First-principles data

DFT-HSE06 run on Cr-Rh compound CrRh₃ in Pm3̄m, no. 221 (remark: doubtful) finished: net magnetization = 0.49 μ_B/atom